Computed values

With r2SCAN+U, we obtain for InCr2W2O3F9 (R32) a weak ferromagnetic magnetization μ_0M of 58.8 mT.
Calculations on Li2Mn2(SO4)3 (Pbcn) with r2SCAN+U yield a weak ferromagnetic magnetization μ_0M of 1.1 mT.